formula, symmetry, theory, remark, energy relative to the composition-weighted average of Zn2GaMg and Zn2InMg in their C2/m forms [meV atom⁻¹]
Mg2GaInZn4, "P-1, no. 2", PET-OMAD-S (machine-learned potential), doubtful, 3.780